Calculated properties

gas-phase reaction Rh(iPr-amd)(chd) → Rh(chd) + iPr-amd, chd: 1,3-cyclohexadiene, iPr-amd: N,N'-diisopropylacetamidinato by PBE0-D3(BJ) → Rh-N distance to the leaving ligand in the reactant 2.083 Å, total Wiberg-Mayer bond order to the leaving ligand 0.84, Bader charge on the leaving ligand in the reactant -0.45 e, electronic dissociation energy to unrelaxed fragments 458 kJ/mol